DFT results

At the r²SCAN molecular dynamics level, one impact of a neutral 25 eV Ar atom on adsorbate-free monoclinic HfO2(001) surface after reconstruction (normal incidence, aimed 0.1 Å from the highest Hf atom, on a line passing 1.72 Å from O at the top and 0.10 Å from Hf 0.9 Å below the top, slab at 0 K, depth measured below the host's highest atom, negative above it) (remark: one trajectory, not a mean) shows an increase in potential energy at t = 39.9 fs of 3.00 eV, an increase in potential energy at t = 48.6 fs of 3.77 eV, an increase in potential energy at t = 57.1 fs of 5.88 eV, an increase in potential energy at t = 65.6 fs of 7.13 eV, an increase in potential energy at t = 107.8 fs of 7.72 eV and an increase in potential energy at t = 275.8 fs of 5.10 eV.